PBEsol + Landauer transport gives the fcc Ir(111) / D513 Ni2Al3(11-20) junction (bottom-to-top order, 11:2 surface-cell match, maximum strain 2.6%, 2° twist between close-packed rows of successive crystals) (remark: the same calculation in r2SCAN missed its lab check on sharp joins of pure metals; an idealized interface) a specific resistance (resistance × area) of 1.41 fΩ m², a 1 − T̄ for electrons incident from the lower Ir (T̄ = mean transmission probability) of 79.7 %, an average reflection probability of electrons arriving from the overlying Ni2Al3 of 32.1 % and a G/A (Landauer) of 0.3954 ×10¹⁵ S/m².
rev-vdW-DF2 predicts that Ta(NH2)Cp(CO)3 adsorbed on N-terminated ε-TaN(10-11) has a sum of net atomic Bader charges over the adsorbate of -2.30 e, a work function change upon adsorption at one adsorbate per 1.96 nm² of -0.36 eV and a highest harmonic wavenumber of the adsorbate of 3451 1/cm.